compound  system  functional  remark  result
added hydrogen atom in amorphous W64B20N16  one cell, ground-state site, nearby W at 1.87, 1.95 and 1.95 Å  r²SCAN  a learned potential made the glass  hydrogen vibrational wavenumber in the fixed host (lowest of three modes) 1034 1/cm; middle of the three H normal-mode frequencies in a rigid host 1103 1/cm; vibrational frequency ν_max of H (highest of 3 modes, fixed host) 1279 1/cm
subsurface interstitial H under the Sc-terminated ScSi(010) surface  axes c < a < b, the most weakly bound atom of an adsorbed layer of 10.3 H atoms/nm² (6 per cell), with the others left on the surface, most stable site up to 2.15 Å deep  rev-vdW-DF2  -  ν_min(H) (lowest of 3 modes, fixed host) 610 1/cm; second lowest of the three H normal-mode frequencies in a rigid host 1074 1/cm; vibrational wavenumber of H in the frozen host (highest of its three modes) 1225 1/cm